Crystal, System, Functional, net unpaired spin inside the atomic Voronoi polyhedron [electrons]
4H-SiC, "Sc–Sc complex (Sc_Si–Sc_Si), 4H polytype, charge -1, spin 1/2, on the quasi-cubic site of Si and the quasi-cubic site of Si, about C1 symmetry, nucleus: Sc with 4 C at 2.09 to 2.14 Å, part of the defect, 2.09 Å from the atom with the most spin", PBEsol on HSE06 geometries, 0.077